First-principles data

Formula	Symmetry	System	Method	Remark	Result
yttrium monosulphide (YS)	-	(001) slab, ca. 11 Å thick, outermost yttrium exchanged for manganese	HSE12s	-	net magnetic moment μ 1.18 Bohr magnetons per atom
K2H2FeOF5	C2/c	Ca substituting for K, 1 in 8	HSE12	-	computed widest band gap in the vicinity of the Fermi level 4.413 eV; computed gap between the highest occupied and lowest unoccupied levels 0.061 eV; net μ<sub>spin</sub> per cell 19 μB; largest atomic spin magnetic moment 4.295 μB
AlCoIrTi	#99	(110) slab, 4.3 Å thick	r²SCAN	-	vacuum work function 4.73 eV
S<sub>5</sub>Se<sub>3</sub>Sn<sub>2</sub>Ti<sub>2</sub>	#8	substitutional N impurity at the S site (N<sub>S</sub>) (site 3 of 4), site fraction 1/10	GGA-PBEsol	-	substitution energy 1.75 eV
Zn4S2SeTe	Pmm2	neutral Se-on-Te antisite, 32-atom cell, from the pure elements	revTPSS	doubtful: it includes the strain energy of another functional's geometry	E<sub>f</sub> -0.73 eV
AgAl<sub>2</sub>Ti	#99	(110) slab, 4.2 Å thick	DFT-LDA	-	computed electronic band gap 0.00 eV
Ca3Cu2Ni2As4	P-3m1	Ti substituting for Ca (next to 6 As and 6 Cu), 1 in 9	r²SCAN	-	substitution energy 2.13 eV
Al<sub>4</sub>Cu	#166	(0001) slab, 11.1 Å thick	DFT-LDA	doubtful: it includes the strain energy of another functional's geometry	specific surface energy 0.99 J/m2
As<sub>6</sub>Ga<sub>3</sub>In<sub>4</sub>P	#1	neutral missing In atom (v<sub>In</sub>) (site 1 of 4), 28-atom simulation cell, with respect to the elemental phases	BLYP	doubtful: it includes the strain energy of another functional's geometry	E<sub>f</sub> 2.62 eV
RhRuTiZn	#216	-	HSE	doubtful: it includes the strain energy of another functional's geometry	ΔE<sub>f</sub> -0.74 eV per atom
NaCuZnSnS4	I-4	-	HSEsol	-	electron effective mass m* 0.22 m_0
Br<sub>6</sub>Pb<sub>2</sub>Sn	#166	neutral missing Sn atom (v<sub>Sn</sub>), 36-atom simulation cell, with respect to the elemental phases	rev-vdW-DF2	doubtful: it includes the strain energy of another functional's geometry	E<sub>f</sub> 2.23 eV
Sr2SiS4	Ama2	-	HSE	-	lattice constant a 9.798 Å; b-axis length 10.23 Å; cell parameter along the c axis 7.107 Å
Ba5Sr4Mg	P4/mmm	(101) surface, 17.2 Å film	r²SCAN	-	mean nearest-neighbour distance 4.152 Å; vertical distance between the film's topmost and bottommost nuclei 16.77 Å; minimum atomic pair distance r<sub>min</sub> 3.702 Å
BiSr<sub>4</sub>Te<sub>3</sub>	#221	substitutional S impurity at the Te site (S<sub>Te</sub>), site fraction 1/12	TM	doubtful: it includes the strain energy of another functional's geometry	substitution energy -0.53 eV
Al<sub>9</sub>NbTi<sub>2</sub>	#71	neutral missing Ti atom (v<sub>Ti</sub>), 36-atom simulation cell, with respect to the elemental phases	HSE	doubtful: it includes the strain energy of another functional's geometry	E<sub>f</sub> 2.60 eV